Calculated properties

We ran r2SCAN+rVV10 on In2TaBr6 (indium tantalum bromide) (P-1) and found that its formation energy from the elements is -0.88 eV atom⁻¹. When CaB3O3(OH)5·H2O (P-1) is calculated with r2SCAN+rVV10, the hole mass 23° off [110] is 16 m_e, the hole mass 11° off [011] is 20 m_e and the hole mass 9° off [1−11] is 40 m_e.